First-principles data

InGaZnO4 (amorphous), O atom (bonded to 1 In and 3 Zn; 3.20 Å from the defect) at an O vacancy (charge 0; the missing O was bonded to 2 Ga and 1 Zn; nearest metals Ga at 1.1 Å, Zn at 2.1 Å, Ga at 2.8 Å, Ga at 3.0 Å and Ga at 3.2 Å) by r²SCAN (remark: such values missed their lab check; a learned potential made the glass) -> ¹⁷O quadrupole coupling constant (C_Q) -1.82 MHz, electric field gradient asymmetry parameter 0.19
In-Ga-Zn oxide (amorphous, 1:3:2 metal atomic ratio), O atom (of a hydroxyl; neighbours Ga at 1.94 Å (which has 5 O), Zn at 2.00 Å (4 O); H at 0.969 Å; 0.97 Å from the defect) at interstitial H (charge -1; as a hydroxyl; nearest metals Ga at 2.4 Å, Zn at 2.5 Å, In at 3.1 Å, Ga at 3.4 Å and Zn at 3.7 Å) by HSE06 on r2SCAN geometries (remark: such values missed their lab check; a learned potential made the glass; it may ionize in a larger cell; metals trap two of the electrons, and in HSE06 such forms are almost never as stable as charge +1; the sign means little, as η is near 1) -> ¹⁷O quadrupole coupling constant (C_Q) 7.16 MHz, electric field gradient asymmetry parameter 0.98
amorphous In-Ga-Zn oxide (In:Ga:Zn = 1:1:2), O atom (bonded to 1 In and 2 Zn; to 1 In and 3 Zn without the defect; 2.95 Å from the defect) at an O vacancy (charge 0; the missing O was bonded to 2 In and 1 Ga; nearest metals In at 2.0 Å, In at 2.4 Å, Ga at 2.6 Å, Zn at 3.1 Å and In at 3.8 Å) by LAK on r2SCAN geometries (remark: such values missed their lab check; a learned potential made the glass) -> ¹⁷O quadrupole coupling constant (C_Q) 3.69 MHz
In-Ga-Zn oxide (amorphous, 2:1:1 metal atomic ratio), O atom (bonded to 2 Ga and 2 Zn; 2.82 Å from the defect) at interstitial H (charge +1; as a hydroxyl; nearest metals Zn at 2.2 Å, Ga at 2.4 Å, Zn at 2.4 Å, In at 2.6 Å and In at 2.8 Å) by r²SCAN (remark: such values missed their lab check; a learned potential made the glass; the sign means little, as η is near 1) -> ¹⁷O quadrupole coupling constant (C_Q) 2.35 MHz, electric field gradient asymmetry parameter 0.92
In-Ga-Zn oxide (amorphous, 10:1:1 metal atomic ratio), O atom (bonded to 3 In and 1 Ga; 2.83 Å from the defect) at interstitial H (charge -1; as a hydroxyl; nearest metals In at 2.6 Å, Ga at 2.7 Å, In at 2.7 Å, In at 3.1 Å and Zn at 3.2 Å) by HSE06 on r2SCAN geometries (remark: such values missed their lab check; a learned potential made the glass; metals trap two of the electrons, and in HSE06 such forms are almost never as stable as charge +1; includes a lasting rearrangement of the glass) -> ¹⁷O quadrupole coupling constant (C_Q) -2.44 MHz
amorphous indium-gallium oxide (3:1 In:Ga), O atom (bonded to 4 In; 3.79 Å from the defect) at an O vacancy holding one H (charge +1; as H on metal; the missing O was bonded to 4 In; nearest metals In at 2.0 Å, In at 2.4 Å, In at 2.5 Å, In at 2.6 Å and In at 3.2 Å) by LAK on r2SCAN geometries (remark: such values missed their lab check; a learned potential made the glass) -> ¹⁷O quadrupole coupling constant (C_Q) -1.79 MHz
In-Ga-Zn oxide (amorphous, 5:1:3 metal atomic ratio), O atom (bonded to 2 In, 1 Ga and 1 Zn at 1.92 to 2.21 Å), no defects, quench #4 by LAK on r2SCAN geometries (remark: such values missed their lab check; a learned potential made the glass) -> ¹⁷O quadrupole coupling constant (C_Q) 1.50 MHz
amorphous gallium-zinc oxide (1:1 Ga:Zn), O atom (bonded to 2 Ga and 1 Zn; 3.84 Å from the defect) at an O vacancy holding two H (charge +2; as one H on metal and a hydroxyl; the missing O was bonded to 2 Ga and 2 Zn; nearest metals Ga at 1.8 Å, Zn at 2.6 Å, Zn at 2.9 Å, Ga at 3.0 Å and Zn at 3.1 Å) by HSE06 on r2SCAN geometries (remark: such values missed their lab check; a learned potential made the glass) -> ¹⁷O quadrupole coupling constant (C_Q) 6.86 MHz
In-Ga-Zn oxide (amorphous, 4:2:3 metal atomic ratio), O atom (bonded to 1 In, 1 Ga and 1 Zn at 1.81 to 2.01 Å), no defects, quench #1 by r²SCAN (remark: such values missed their lab check; a learned potential made the glass) -> ¹⁷O quadrupole coupling constant (C_Q) 5.72 MHz, electric field gradient asymmetry parameter 0.43
amorphous In-Ga-Zn oxide (In:Ga:Zn = 1:3:6), O atom (bonded to 2 In and 1 Zn; 3.05 Å from the defect) at an O vacancy (charge +2; the missing O was bonded to 2 In, 1 Ga and 1 Zn; nearest metals In at 2.0 Å, Zn at 2.2 Å, Ga at 2.3 Å, In at 2.7 Å and Zn at 3.3 Å) by r²SCAN (remark: such values missed their lab check; a learned potential made the glass; includes a lasting rearrangement of the glass) -> ¹⁷O quadrupole coupling constant (C_Q) 3.77 MHz, electric field gradient asymmetry parameter 0.59
amorphous indium-gallium oxide (1:1 In:Ga), O atom (bonded to 2 In and 1 Ga; 3.23 Å from the defect) at interstitial H (charge +1; as a hydroxyl; nearest metals Ga at 2.4 Å, In at 2.7 Å, In at 2.8 Å, Ga at 3.1 Å and Ga at 3.3 Å) by LAK on r2SCAN geometries (remark: such values missed their lab check; a learned potential made the glass) -> ¹⁷O quadrupole coupling constant (C_Q) 4.80 MHz
In-Ga-Zn oxide (amorphous, 3:1:2 metal atomic ratio), O atom (bonded to 2 In and 1 Ga; 2.83 Å from the defect) at an O vacancy (charge 0; the missing O was bonded to 1 In, 1 Ga and 2 Zn; nearest metals In at 1.4 Å, Zn at 1.8 Å, Zn at 2.6 Å, Ga at 3.0 Å and Ga at 3.6 Å) by HSE06 on r2SCAN geometries (remark: such values missed their lab check; a learned potential made the glass) -> ¹⁷O quadrupole coupling constant (C_Q) 4.30 MHz
In-Ga-Zn oxide (amorphous, 1:1:4 metal atomic ratio), O atom (bonded to 1 In, 1 Ga and 1 Zn; 3.14 Å from the defect) at interstitial H (charge -1; as a hydroxyl; nearest metals Zn at 2.4 Å, Zn at 2.6 Å, Zn at 2.6 Å, Ga at 2.7 Å and In at 2.7 Å) by r²SCAN (remark: such values missed their lab check; a learned potential made the glass; the structure isn't a minimum in HSE06; it may ionize in a larger cell; metals trap two of the electrons, and in HSE06 such forms are almost never as stable as charge +1) -> ¹⁷O quadrupole coupling constant (C_Q) 5.15 MHz, electric field gradient asymmetry parameter 0.48
In-Ga-Zn oxide (amorphous, 2:2:1 metal atomic ratio), O atom (bonded to 1 In, 1 Ga and 1 Zn; 3.48 Å from the defect) at interstitial H (charge +1; as a hydroxyl; nearest metals Zn at 2.5 Å, Zn at 2.6 Å, Ga at 2.7 Å, In at 2.7 Å and In at 2.9 Å) by HSE06 on r2SCAN geometries (remark: such values missed their lab check; a learned potential made the glass) -> ¹⁷O quadrupole coupling constant (C_Q) 6.03 MHz
amorphous indium-gallium oxide (1:2 In:Ga), O atom (bonded to 2 In and 2 Ga at 1.92 to 2.40 Å), no defects, quench #2 by HSE06 on r2SCAN geometries (remark: such values missed their lab check; a learned potential made the glass) -> ¹⁷O quadrupole coupling constant (C_Q) 1.82 MHz
amorphous Ga2O3, O atom (neighbours Ga at 1.86 Å (which has 4 O), Ga at 1.89 Å (5 O), Ga at 1.98 Å (4 O); 2.69 Å from the defect) at interstitial H (charge -1; as H on metal; nearest metals Ga at 1.6 Å, Ga at 2.3 Å, Ga at 2.6 Å, Ga at 2.7 Å and Ga at 3.1 Å) by HSE06 on r2SCAN geometries (remark: such values missed their lab check; a learned potential made the glass; usually not the lowest form at this charge; includes a lasting rearrangement of the glass) -> ¹⁷O quadrupole coupling constant (C_Q) 5.06 MHz, electric field gradient asymmetry parameter 0.69
In-Ga-Zn oxide (amorphous, 3:1:1 metal atomic ratio), O atom (bonded to 2 In, 1 Ga and 1 Zn; 3.06 Å from the defect) at an O vacancy (charge +2; the missing O was bonded to 1 In and 2 Ga; nearest metals Ga at 2.0 Å, In at 2.1 Å, Ga at 2.3 Å, Zn at 2.7 Å and In at 3.4 Å) by r²SCAN (remark: such values missed their lab check; a learned potential made the glass) -> ¹⁷O quadrupole coupling constant (C_Q) -3.90 MHz, electric field gradient asymmetry parameter 0.82
amorphous indium-zinc oxide (5:1 In:Zn), O atom (bonded to 3 In and 1 Zn; 3.29 Å from the defect) at an O vacancy (charge +2; the missing O was bonded to 2 In and 1 Zn; nearest metals In at 1.9 Å, Zn at 2.0 Å, In at 2.2 Å, In at 3.0 Å and In at 3.2 Å) by r²SCAN (remark: such values missed their lab check; a learned potential made the glass; the structure isn't a minimum in HSE06) -> ¹⁷O quadrupole coupling constant (C_Q) 2.46 MHz, electric field gradient asymmetry parameter 0.53
amorphous In-Zn oxide (In:Zn = 1:2), O atom (bonded to 2 In and 3 Zn; 3.07 Å from the defect) at interstitial H (charge +1; as a hydroxyl; nearest metals Zn at 2.5 Å, In at 2.5 Å, In at 2.7 Å, In at 2.7 Å and In at 2.8 Å) by LAK on r2SCAN geometries (remark: such values missed their lab check; a learned potential made the glass) -> ¹⁷O quadrupole coupling constant (C_Q) 2.51 MHz
amorphous indium-gallium oxide (2:1 In:Ga), O atom (bonded to 4 In; 2.72 Å from the defect) at interstitial H (charge +1; as a hydroxyl; nearest metals In at 2.4 Å, In at 2.6 Å, In at 2.7 Å, In at 2.7 Å and Ga at 2.9 Å) by HSE06 on r2SCAN geometries (remark: such values missed their lab check; a learned potential made the glass; the sign means little, as η is near 1) -> ¹⁷O quadrupole coupling constant (C_Q) 3.59 MHz
In-Ga-Zn oxide (amorphous, 5:1:6 metal atomic ratio), O atom (bonded to 1 Ga and 2 Zn at 1.81 to 1.93 Å), no defects, quench #1 by r²SCAN (remark: such values missed their lab check; a learned potential made the glass; the sign means little, as η is near 1) -> ¹⁷O quadrupole coupling constant (C_Q) 4.87 MHz, electric field gradient asymmetry parameter 1
amorphous Ga-Zn oxide (Ga:Zn = 1:2), O atom (bonded to 1 Ga and 2 Zn; 3.91 Å from the defect) at an O vacancy holding two H (charge 0; as two H on metals; the missing O was bonded to 1 Ga and 3 Zn; nearest metals Zn at 1.6 Å, Ga at 1.9 Å, Zn at 1.9 Å, Zn at 3.0 Å and Zn at 3.2 Å) by LAK on r2SCAN geometries (remark: such values missed their lab check; a learned potential made the glass) -> ¹⁷O quadrupole coupling constant (C_Q) 4.08 MHz
In-Ga-Zn oxide (amorphous, 4:1:1 metal atomic ratio), O atom (bonded to 4 In at 2.05 to 2.46 Å), no defects, quench #2 by LAK on r2SCAN geometries (remark: such values missed their lab check; a learned potential made the glass) -> ¹⁷O quadrupole coupling constant (C_Q) -2.41 MHz
amorphous indium-zinc oxide (1:3 In:Zn), O atom (bonded to 1 In and 3 Zn; to 4 Zn without the defect; 2.44 Å from the defect) at interstitial H (charge -1; as H on metal; nearest metals Zn at 1.6 Å, Zn at 1.8 Å, Zn at 1.8 Å, Zn at 2.5 Å and Zn at 3.3 Å) by HSE06 on r2SCAN geometries (remark: such values missed their lab check; a learned potential made the glass; usually not the lowest form at this charge) -> ¹⁷O quadrupole coupling constant (C_Q) 4.56 MHz